Calculated properties

According to ωB97M-V//ωB97X-D3(BJ), gaseous Sc(MeCp)⁻ (anion of: (methylcyclopentadienyl)scandium) has a lowest-energy spin multiplicity of 2. At the ωB97M-V//ωB97X-D3(BJ) level, the unimolecular decomposition TiI₃⁻ → I⁻ + TiI₂ in vacuum (remark: not checked against measurements; unsure, as CCSD(T) disagrees) shows a fragmentation energy at 0 K of 2.52 eV.